According to DFT (PBEsol), AgF6HfK (space group P312, #149) has an electron effective mass of 0.70 electron masses.
According to vdW-DF3-opt2, CdMg4O6Zn (space group P-3m1, #164) has a volume of 10.1 Å³ per atom.
According to MACE-MPA-0 (machine-learned potential), Cs5CuO2Te (space group P4/mmm) (remark: without LO-TO splitting) has a highest zone-center phonon of 601 cm⁻¹.
According to HSE06 hybrid DFT, ZnZrRuRh (space group F-43m) has a calculated band gap of 0.00 eV.